Calculated properties

Crystal; Symmetry; Functional; Remark; Formation energy per atom [eV atom⁻¹]
Ru3Co2Al5; R-3m; OFR2; -; -0.6
Cs3K2AgSb2; R-3m; HSE06; -; -0.5
RbAuF4; P4/mmm; HSE06; doubtful: it includes the strain energy of another functional's geometry; -1.6
rhombohedral Ta₂W₃Ti₂ intermetallic; R3̄m, #166; PBEsol; -; 0.0